Computed values

isolated slab with 6 metal-atom layers built from bulk ferroelectric Pca21 ZrO2 in the (001) orientation, polar axis c, with 2 × (OH⁻ added on the positive face and H⁺ added on the negative face) per 27 Å² cell, faces named by its polarization as cut by r²SCAN+rVV10 (remark: not checked against measurements; the film left that phase as it relaxed, and what it became depends on the search) -> ⟨d_M–O⟩ for μ_2-O at the positive polar surface 2.00 Å, average Bader charge on O atoms bonded to 2 cations at the positively polarized surface -1.24 e, ⟨d_M–O⟩ for μ_3-O at the positive polar surface 2.13 Å, average Bader charge on O atoms bonded to 3 cations at the positively polarized surface -1.33 e, average cation–OH bond length for 2-fold coordinated OH on the positive polar surface 2.18 Å, average QTAIM charge of OH with 2 cation neighbors at the surface with positive polarization charge -0.69 e
isolated slab with 6 metal-atom layers built from bulk ferroelectric Pca21 HfO2 in the (100) orientation, polar c direction, relaxed lateral lattice parameters, as-cut area basis, both faces bare by r²SCAN+rVV10 (remark: not checked against measurements; the film left that phase as it relaxed, and what it became depends on the search) -> mean cation–O bond length for 2-coordinate O at the surface 1.97 Å, mean Bader charge q_B of μ_2-O at the surface -1.24 e, mean cation–O bond length for 4-coordinate O at the surface 2.20 Å, mean Bader charge q_B of μ_4-O at the surface -1.36 e